Q: What does r2SCAN+rVV10 give for P21/c ZrO2 with 6.25% of the cations replaced by Ti (polar-phase (001) in-plane lattice, ε_∥ = -2%, this phase in its lowest-energy epitaxial orientation, single quasirandom Zr30Ti2O64 supercell)?
A: The crystal density is 5.935 g/cm3 and the effective frequency of the polar lattice vibrations is 360 cm^-1.

Task: estimate the r2SCAN with semicore states result for an O atom (bonded to 2 In, 1 Ga and 1 Zn at 1.94 to 2.24 Å) (the 2nd highest in coupling of 3 such) in amorphous In-Ga-Zn oxide (In:Ga:Zn = 2:2:1) (defect-free, quenched sample 1) (remark: such values missed their lab check; a learned potential made the glass).
Answer: nuclear quadrupole coupling constant C_Q of ¹⁷O 1.83 MHz

Q: What does RPBE//rev-vdW-DF2 give for adsorbed cyclo-CH(CH2CH3)CH2CH2CH2CH2 on the (10-15) surface of ruthenium (remark: the same calculation in rev-vdW-DF2 missed its lab check)?
A: The chemisorption or physisorption energy (negative if bound) is 0.29 eV and the ΔE_form (ref. CH4(g) and H2(g)) is 5.96 eV.

Q: What does transition-state theory on optB88-vdW//r2SCAN+rVV10 give for bis(ethylcyclopentadienyl)ruthenium adsorbed on a full inhibitor layer of benzotriazole (bound by benzotriazole → C6H4N3* + ½ H2; 4.7 per nm²) on Cu(111) (clean surface) (10 Pa gas pressure, 1.48 nm² cell) (remark: not checked against measurements; with estimated vibrations)?
A: The log10(equilibrium coverage) of the molecularly adsorbed species at 250 °C, as a fraction of sites and with reactions neglected is -7.9.

Q: What does r2SCAN on r2SCAN+rVV10 geometries give for a freestanding Hf0.5Zr0.5O2 membrane with (100) faces and 6 cation layers, derived from the monoclinic P21/c polymorph (interleaved Hf and Zr planes, top and bottom surfaces each with 3 H2O adsorbed per 27 Å² cell) (remark: the same calculation in r2SCAN+rVV10 missed its lab check)?
A: The surface formation energy (mean of both faces, relative to the crystal and free H2O at 0 K) is -0.44 J m⁻² and the [E(slab + n H2O) − E(bare slab) − n E(H2O)]/n is -1.297 eV.

Task: estimate the B2GP-PLYP-D3(BJ)//ωB97X-D3(BJ) result for the gas-phase dissociative electron attachment e⁻ + Zr(OMe)4(CO) → Zr(OMe)3(CO) + OCH3⁻ (remark: not checked against measurements).
Answer: reaction threshold energy from thermochemistry at 0 K 2.97 eV

Task: estimate the DFT (PBEsol) result for a superlattice of alternating (001) layers of rock-salt MgO and BeO (3 and 1 cation planes in turn, stress-free, space group P21, pseudocubic axes a ≤ b, single domain at 0 K and fixed strain) (remark: not checked against measurements; functionals disagree over twofold along one direction; functionals give different space groups; r2SCAN+rVV10 misses the rise in permittivity seen in real (Be,Mg)O films).
Answer: Tr(ε_static)/3 12.7, static permittivity ε_⊥ perpendicular to the layers 17.7, static dielectric tensor component ε_aa 10.2, static relative permittivity along the b axis 10.2 and static dielectric constant along c 17.7

Q: What does rev-vdW-DF2 give for CH2NCH2(a) → CH2NCH(a) + H(a) on the Si-terminated (112) face of the tetragonal polymorph of WSi2 (remark: not checked against measurements)?
A: The reaction energy with each species adsorbed separately is 0.28 eV.